Calculations on MnSn3 (Cmce) with DFT-r2SCAN yield a largest spin moment within a sphere of 3.65 μB and a best other order less best altermagnet of -48 meV per magnetic atom.